reactant complex (RC) for the insertion reaction Al(CH3)2Cl + SiH2 → Al(SiH2CH3)(CH3)Cl in the gas phase, singlet; r2SCAN-D4//ωB97X-D3(BJ) (remark: not checked against measurements); 298 K enthalpy referenced to the isolated reactants: -133.9 kJ/mol
reactant complex of the gas-phase reaction Hf(N(CH3)2)4 + Si(NH2)4 → Hf(NHSi(NH2)3)(N(CH3)2)3 + HN(CH3)2, singlet; second reactant: a molecular model of an amino group; surface modeled: silicon nitride; PBE0-D3(BJ)//ωB97X-D3(BJ) (remark: not checked against measurements); 298 K enthalpy referenced to the isolated reactants: -69.3 kJ/mol
entrance complex for the ZrCl3 + SiCl4 abstraction channel of the gas-phase ZrCl4 + SiCl3 reaction, doublet; r2SCAN-D4//ωB97X-D3(BJ) (remark: not checked against measurements); 298 K enthalpy referenced to the isolated reactants: -20.3 kJ/mol
product-side complex along the gas-phase abstraction path from TaBr5 + SiH3 to TaBr4 + SiH3Br, doublet; ωB97M-V//ωB97X-D3(BJ) (remark: not checked against measurements; strong spin-orbit coupling is left out); 298 K enthalpy referenced to the isolated reactants: -155.2 kJ/mol